First-principles data

[hybrid DFT (HSE06)] Ca3Sn2Se5 [I4/mmm, tetragonal]: theoretical E_g (direct) = 0.41 eV, theoretical E_g^SOC = 0.35 eV
[hybrid DFT (HSE06)] SrLa2SnF4 [R-3m, rhombohedral]: theoretical E_g (direct) = 0.60 eV
[hybrid DFT (HSE06)] NaSrCaInO4 [P2/c, monoclinic]: theoretical E_g (direct) = 4.37 eV, theoretical E_g^SOC = 4.27 eV
[hybrid DFT (HSE06)] NaOH [P21/c]: theoretical E_g (direct) = 5.78 eV